Calculated properties

When an interstitial sodium atom (Na_i) in 2H-WSe2 (with the pure elements as reservoirs) is calculated with rev-vdW-DF2 with HSE06 band edges (remark: a lower state may be missing; not checked against measurements), the formation energy ΔEf with the Fermi level at the center of the bandgap is 0.22 eV and the favored charge state for the Fermi level at the gap center is 1 e.
We ran ωB97M-V//ωB97X-D3(BJ) (ωB97X-V for some structures) on the reactant complex of the gas-phase oxidative addition Ru(cymene) + SiH2Cl2 → Ru(SiH2Cl)(cymene)Cl (triplet; cymene: p-cymene) (remark: not checked against measurements) and found that its enthalpy minus the summed enthalpies of the isolated reactants, all at 298 K is -20.3 kJ mol⁻¹.